{"formula": "hydroxylated α-cristobalite SiO2(101) (single silanols, 4.9 OH/nm²)", "case": "reaction O-Ta(OEt)4* + H2O → O-Ta(OH)(OEt)3* + EtOH (co-reactant's ligand exchange; following O-H* + Ta(OEt)5 → O-Ta(OEt)4* + EtOH; the grafted Ta is bonded to one O and one OH of the surface), 1.63 nm² cell", "xc": "RPBE//r2SCAN+rVV10", "remark": "r2SCAN+rVV10 missed its lab check on barriers", "intrinsic activation energy (adsorbed state to transition state) [eV]": 0.20, "transition state energy E_TS referenced to the non-interacting reactants [eV]": -0.15, "reverse activation barrier E_a,r with respect to the adsorbed products [eV]": 0.12}
{"formula": "adatom-reconstructed clean Ge(111)-2×2", "case": "reaction Si(SiH3)4(g) → Si(SiH3)3* + SiH3* (dissociative adsorption; Si(SiH3)3 goes to the Ge adatom and SiH3 to the Ge rest atom) at an adatom and the nearest rest atom (bare Ge and bare Ge), 1.66 nm² cell", "xc": "rev-vdW-DF2//r2SCAN+rVV10", "remark": "r2SCAN+rVV10 missed its lab check on barriers", "ΔE‡ (from the adsorbed state) [eV]": 0.64, "relative energy of the transition state (zero = separated reactants) [eV]": 0.08, "E_a,rev [eV]": 1.36, "overall reaction barrier, maximum energy rise from any state to a subsequent state [eV]": 0.64}
{"formula": "β-Si3N4(0001) slab whose surface carries 6.0 F atoms and 6.0 NH species per nm²", "case": "ligand transfer F* + Ga(NMe2)3 → NMe2* + GaF(NMe2)2, which hands NMe2 to a top Si atom (originally bonded to 3 N and 1 F), 1.50 nm² cell", "xc": "HSE06-D3(BJ)//r2SCAN+rVV10", "remark": "r2SCAN+rVV10 missed its lab check on barriers", "barrier height measured from the adsorbed state [eV]": 1.17, "apparent activation barrier relative to the separated reactants [eV]": 0.43, "reverse barrier height referenced to the adsorbed products [eV]": 0.81, "overall activation barrier including product desorption (maximum energy increase from any state to a subsequent one) [eV]": 1.17}
{"formula": "amorphous HfO2 with 6.7×10¹⁴ F atoms/cm²", "case": "etch step *HfF5 + HF(g) → *HfF5-F + H (on 1 O) (HF splitting its H-F bond), at a site where one Hf atom starts bonded to F at 1.89, F at 2.06, F at 2.09, F at 2.15, F at 2.16, O at 1.96 Å, 1.19 nm² cell", "xc": "rev-vdW-DF2//r2SCAN+rVV10", "remark": "not checked against measurements; one patch of a glass that a learned potential made; one site of one small amorphous model; the surface is metastable, as it has a lower form", "barrier height measured from the adsorbed state [eV]": 0.24, "apparent activation barrier relative to the separated reactants [eV]": -0.18, "reverse reaction barrier [eV]": 0.25}
{"formula": "clean AlN(10-10)", "case": "etch step *AlCl2 + Cl2(g) → *AlCl2-Cl + Cl (on 1 Al and 1 N), where Cl is shared with Al (Cl2 splitting its Cl-Cl bond; once the site has reacted with 2 Cl2), 0.93 nm² cell", "xc": "RPBE//r2SCAN+rVV10", "remark": "not checked against measurements; a barrierless path may exist; a higher saddle may lie on the way; a lower path may exist; the saddle covers only a later part of the step", "activation energy from the initial state [eV]": 0.12, "apparent activation barrier relative to the separated reactants [eV]": -2.13}
{"formula": "a-Si:H with 10 at.% H (H12Si108 model)", "case": "reaction Si-H + HBr → Si-Br + H2 of one molecule with one Si-H bond, at one 1.49 Å bond picked for a low transition state, with the attacked Si bonded to H at 1.49, Si at 2.32, Si at 2.32 and Si at 2.35 Å, and the leaving H to 1 Si", "xc": "rev-vdW-DF2 on r2SCAN+rVV10 geometries", "remark": "barely checked against measurements; a learned potential made the glass; other bonds change too; probably about 0.2 eV too low, to judge by coupled cluster on molecules; the highest of 3 saddles; a higher saddle may lie on the way", "activation barrier ΔE‡ referenced to the molecule's most stable precursor state at the bond [eV]": 0.09}
{"formula": "hydroxylated bixbyite In2O3(111) (3.4 bridging OH nm⁻²)", "case": "reaction O-H* + Sn(OMe)4 → O-Sn(OMe)3* + MeOH (first ligand exchange), 1.78 nm² cell", "xc": "ωB97M-V//r2SCAN+rVV10", "remark": "r2SCAN+rVV10 missed its lab check on barriers; a lower path may exist; the saddle may be that of another motion", "ΔE‡ (from the adsorbed state) [eV]": 1.28, "relative energy of the transition state (zero = separated reactants) [eV]": -2.33, "E_b,rev referenced to the adsorbed products [eV]": 0.22, "effective energy barrier including the desorption step (largest climb from any state to any later state) [eV]": 1.83}
{"formula": "GaN(0001) at θ(Cl) = 0.75 ML with respect to top-layer Ga", "case": "etch step *GaCl2 + *N + HF(g) + HF(g) → *GaCl2-F + *N-H + HF(g), where F is shared with Ga and Ga (HF splitting its H-F bond over GaCl2 and N, with a second HF as the proton's relay), 1.05 nm² cell", "xc": "rev-vdW-DF2//r2SCAN+rVV10", "remark": "not checked against measurements; a higher saddle may lie on the way; other bonds change too; the polar slab has an unscreened field; the saddle covers only a later part of the step", "barrier height measured from the adsorbed state [eV]": 1.85, "apparent activation barrier relative to the separated reactants [eV]": 1.13, "overall activation barrier including product desorption (maximum energy increase from any state to a subsequent one) [eV]": 1.85}